Simulation summary

- CoPdSi2 [#99]: PBEsol (remark: without LO-TO splitting) highest zone-center phonon frequency 388 cm-1
- Pd5AuCu8 [#38]: optB88-vdW volume 13.6 Å³/atom